formula; space group; case; method; remark; result
substrate-free film of 6 cation layers cut parallel to (0001) from a wurtzite-type ZnO crystal (P63mc); -; 2×2 cell, with 2 × (F⁻ added on the positive face and H⁺ added on the negative face) per 36 Å² cell; r2SCAN+rVV10; not checked against measurements; "surface stress along the cell's 6.46 Å edge (positive if tensile) 1.05 N/m; surface stress perpendicular to the cell's 6.46 Å edge (positive if tensile) 0.94 N/m; magnitude of the shear surface stress along the cell's 6.46 Å edge 0.08 N/m"
IGZO; P2/m; complex of Si incorporated on the Ga sublattice and Si incorporated on the Ga sublattice, Ga and Zn ordered in rows, charge +2, Ci but nearly C2h symmetry, local vibrational mode: the 2nd highest of 8; r²SCAN; its lab check passed, but had no case like this; "harmonic wavenumber 921 cm-1; harmonic wavenumber (³⁰Si in place of ²⁸Si at both of the defect's Si) 908 cm-1"
a-Si3N4 with an areal density of 4.3 per nm² for NH2 and 4.3 per nm² for NH; -; (cyclopentadienyl)trimethoxohafnium adsorbed, 1.16 nm² cell, gas at 10 Pa; transition-state theory on ωB97M-V//r2SCAN+rVV10; "not checked against measurements; one patch of a glass that a learned potential made; the slab has a lower form"; log10 of the equilibrium fractional coverage by the intact molecule, ignoring reactions (250 °C) -5.7
4H-silicon carbide; -; Cr incorporated on the Si sublattice, 4H polytype, charge -2, spin 2, on the quasi-cubic site of Si, about C3v symmetry, nucleus: C with 4 Si at 1.87 to 1.92 Å, 4.8 Å from the atom with the most spin, mean of 3 alike; DD-PBE0 on HSE06 geometries; -; "isotropic ¹³C hyperfine coupling a 1.80 MHz; axial ¹³C hyperfine coupling b (A∥ = a + 2b) 0.22 MHz; net spin on the atom (in its Voronoi cell) 0.004 electrons"
gaseous GeMe3(NH2); -; name: aminotrimethylgermane; ωB97M-V//ωB97X-D3(BJ); -; "N 2p share of the orbital emptied by vertical ionization 69 %; C 2p share of the orbital emptied by vertical ionization 22 %; root-mean-square radius of the orbital emptied by vertical ionization 1.8 Å"
H-terminated Ge(111); -; "reaction Si3H8(g) + H* → Si2H5* + SiH4(g) (exchange with a surface group; the molecule's Si atom gives one of its own H atoms to the leaving group, and takes the surface's) at a surface Ge atom, 1.25 nm² cell"; transition-state theory on RPBE//r2SCAN+rVV10; not checked against measurements; "log10 of the rate of crossing the barrier in s⁻¹ (from the gas at 1 Torr, per free site, 300 °C) -17.0; log10 of the rate of crossing the barrier in s⁻¹ (from the gas at 1 Torr, per free site, 400 °C) -14.2; log10 of the rate of crossing the barrier in s⁻¹ (from the gas at 1 Torr, per free site, 500 °C) -12.2"
bare amorphous HfO2 substrate; -; reaction Hf(NMe2)4 → Hf(NMe2)3* + NMe2* (Hf(NMe2)4 = tetrakis(dimethylamido)hafnium), 1.19 nm² cell, gas at 10 Pa; transition-state theory on rev-vdW-DF2//r2SCAN+rVV10; "this method missed its lab check on sticking probabilities; one patch of a glass that a learned potential made; other bonds change too"; "log10 of the reverse rate constant in s⁻¹ (250 °C) 2.9; log10 of the reaction probability per collision (250 °C) 0.0"
SiO2 glass; -; one CO molecule, at one cell's lowest site, centred 3.07 Å from the nearest atom of the undisturbed glass, closest contact C to O 3.04 Å, at rest; r2SCAN+rVV10; a learned potential made the glass; "harmonic wavenumber of the guest with the glass held still (highest mode) 2180 cm-1; harmonic wavenumber of the guest with the glass held still (2nd highest mode) 130 cm-1; harmonic wavenumber of the guest with the glass held still (3rd highest mode) 100 cm-1; harmonic wavenumber of the guest with the glass held still (4th highest mode) 80 cm-1; harmonic wavenumber of the guest with the glass held still (5th highest mode) 50 cm-1; harmonic wavenumber of the guest with the glass held still (6th highest mode) 40 cm-1"
HfSiO4; I41/amd; vacancy of O next to interstitial H, charge -2, spin 1/2, about C1 symmetry, nucleus: Si with 3 O at 1.70 to 1.72 Å, 2.7 Å from the atom with the most spin; PBEsol on HSE06 geometries; -; net spin on the atom (in its Voronoi cell) 0.093 electrons
gaseous Ni(N2); -; name: (dinitrogen)nickel; CCSD(T)//ωB97X-D3(BJ); "not checked against measurements; a large triples correction"; "vertical ionization energy 7.45 eV; adiabatic ionization energy 7.31 eV; adiabatic electron affinity (the anion is in loosely held pieces) 0.27 eV"
In-Ga-Zn oxide (amorphous, 2:1:2 metal atomic ratio); -; "O atom (bonded to 3 In and 1 Zn; 2.26 Å from the defect) at an O vacancy holding one H (charge -1; as H on metal; the missing O was bonded to 3 In and 1 Ga; nearest metals Ga at 1.6 Å, In at 2.2 Å, In at 2.4 Å, In at 2.5 Å and Ga at 3.4 Å)"; HSE06 on r2SCAN geometries; "such values missed their lab check; a learned potential made the glass; it may ionize in a larger cell; metals trap two of the electrons, and in HSE06 such forms are almost never as stable as charge +1; includes a lasting rearrangement of the glass"; quadrupole coupling C_Q of ¹⁷O 3.28 MHz
barium palladium arsenide (BaPd2As2); I4/mmm; r2SCAN structure; PBEsol + Boltzmann transport with a constant mean free path; "the same calculation in r2SCAN missed its lab check; a component's sign depends on the scattering that is assumed; so anisotropic that a polycrystal's value can lie far from the mean"; "ordinary weak-field Hall coefficient at 295 K (negative if electron-like) (field along a) -0.364 ×10⁻¹⁰ m³/C; ordinary weak-field Hall coefficient at 295 K (negative if electron-like) (field along c) 1.64 ×10⁻¹⁰ m³/C; ordinary weak-field Hall coefficient at 295 K (negative if electron-like) (averaged over directions) 0.304 ×10⁻¹⁰ m³/C"
isolated Mn⁰–Se⁰ atom pair; -; lowest electronic state found, classical scattering by the repulsive part of the potential, by centre-of-mass energy; scalar-relativistic PBE0; not checked against measurements; "momentum-transfer cross section (at 100 eV) 3.78 Å²; momentum-transfer cross section (at 300 eV) 2.34 Å²; momentum-transfer cross section (at 1000 eV) 1.22 Å²; momentum-transfer cross section (at 3000 eV) 0.609 Å²"
unsupported ultrathin film of rutile-phase GeO2 (P42/mnm) consisting of 4 cation planes parallel to (110); -; 2×1 cell, with 2 × (O replaced by 2 F) on each face per 36 Å² cell; one-shot HSE06 on r2SCAN+rVV10 orbitals and geometries; "this method missed its lab check; the k-mesh can miss a band edge"; ionisation energy (from the bulk band edge, mean of both faces) 10.57 eV
c-indium oxide; -; P incorporated on the In sublattice, C2-symmetric In site, charge +2, no free-carrier scattering; HSE06 (partly with r2SCAN force constants) + T-matrix and Boltzmann transport; "the same calculation in r2SCAN missed its lab check on dopants that give free carriers; the defect's scattering is probably a little low"; "threshold defect concentration (lowering the lattice thermal conductivity at 300 K by 10%) 1.3e+19 cm⁻³; threshold defect concentration (lowering the lattice thermal conductivity at 300 K by 50%) 2.2e+20 cm⁻³"
clean Si(001)-2x1; -; "reaction BH3(g) → BH2* + H* (dissociative adsorption; BH2 goes to the As atom and H to the Si atom) at the two atoms of one dimer (bare Si and bare As), 2.36 nm² cell"; r2SCAN+rVV10; "not checked against measurements; other bonds change too"; reaction energy (from the separated reactants to the product) -1.67 eV
reaction Mo(EtCp)2* + O* → Mo(cyclo[C(CHCH3)CHCHCHCH])(EtCp)* + OH* on Mo(110); -; -; optB88-vdW//rev-vdW-DF2; this method puts whole depositions too far uphill; reaction energy (each species adsorbed separately) 0.61 eV
cubic diamond (carbon); -; interstitial Cu, charge +1, no free-carrier scattering, 1e20 defects/cm³; PBEsol (partly with r2SCAN force constants) + T-matrix and Boltzmann transport; "the same calculation in r2SCAN missed its lab check on dopants that give free carriers; may not be converged in the phonon mesh; from a small supercell, whose images affect the defect strongly; rough, as a distortion around the defect is nearly unstable"; "reduction of the lattice thermal conductivity at 300 K 88 %; added thermal resistivity at 300 K 3.1 m K/kW"
an extra K atom in amorphous Si4O5N2; -; charge +1, mean over cells; DD-PBE0 on r2SCAN geometries; "not checked against measurements; a learned potential made the glass"; barrier to migrate 10 Å from its lowest site 1.90 eV
clean Ru(0001); -; ordered monolayer of the amine C12H27N (R-NH2 → RNH2*, R = dodecyl), 3.97 molecules per nm², 1 per cell; rev-vdW-DF2; this kind of calculation missed its lab check; monolayer thickness (from the uncoated surface's top atom to the molecules', not counting H) 12.4 Å
diamond cubic Si; Fd-3m; C on Si's site next to interstitial O, charge 0, atom: C with 4 Si at 1.95 to 2.03 Å, part of the defect; r2SCAN ΔSCF; "such values missed their lab check; one k-point can split like atoms by about 0.3 eV"; "core-level C 1s binding-energy shift (relative to C on Si's site at charge 0) -0.19 eV; initial-state part of the C 1s shift (relative to C on Si's site at charge 0) -0.28 eV; final-state (screening) part of the C 1s shift (relative to C on Si's site at charge 0) 0.09 eV"
Ta(NMe2)5 adsorbed on bare Cu(111); -; coverage 0.67 per nm², intact; r2SCAN+rVV10; -; "net Bader charge on the adsorbate 0.04 e; work function change on adsorption -1.08 eV"
cobalt disilicide; Fm-3m; Sb incorporated on the Co sublattice; r²SCAN; -; "relaxation volume (192-site supercell) 21.2 Å³; distance from the defect atom to the nearest Si atom 2.64 Å; Bader charge of the Sb defect atom -0.63 e"
H2S adsorbed on zinc-blende ZnS(110), with one H2S for each top Zn, a third of them split into SH and H; -; coverage 0.82 per nm², intact; r2SCAN+rVV10; -; "deformation energy of the surface 0.02 eV; deformation energy of the adsorbate 0.00 eV; interaction energy of the deformed adsorbate and surface -0.33 eV; nonlocal dispersion term of the adsorption energy -0.13 eV; zero-point energy change on adsorption 0.04 eV; highest harmonic wavenumber of the adsorbate 2670 cm-1"